{"compound": "WSi2", "space_group": "I4/mmm", "system": "W-Si divacancy", "method": "r²SCAN + transition-state theory with r²SCAN vibrations", "remark": "this method missed its lab check on diffusion in compounds; a lower path may exist; uses lower magnetic states in which it wasn't relaxed", "log10 of the defect's own diffusion coefficient in cm²/s at 300 °C (in the basal plane)": -38.8}